DFT results

HSE06 on r²SCAN geometries predicts that an O atom (bonded to 2 In, 1 Ga and 1 Zn at 1.89 to 2.30 Å) in amorphous oxide with a metal composition of In:Ga:Zn = 2:1:3 (defect-free, quenched sample 7) (remark: such values missed their lab check; a learned potential made the glass; the sign means little, as η is near 1) has a ¹⁷O quadrupole coupling constant (C_Q) of 1.28 MHz.